Calculated properties

Task: estimate the r2SCAN result for a substrate-free layer, 1.09 nm thick, parallel to the (110) plane of iridium (Ir) [Fm-3m, no. 225] (8 atomic layers, with 9.5 F atoms/nm² adsorbed in an ordered layer on the top face) (remark: magnetic here, unlike the bulk, perhaps spuriously; functionals differ widely on its moments).
Answer: DOS(E_F) normalised by the number of atoms in the conductor 1.04 states/(eV atom)

Task: estimate the r2SCAN result for a substrate-free layer, 1.7 nm thick, parallel to the (001) plane of titanium disilicide (TiSi2) [Fddd, no. 70] (with a the shortest axis and c the longest, 8 atomic layers, with 5.1 O atoms/nm² adsorbed in an ordered layer on the top face).
Answer: DOS(E_F) normalised by the number of atoms in the conductor 0.393 states/(eV atom)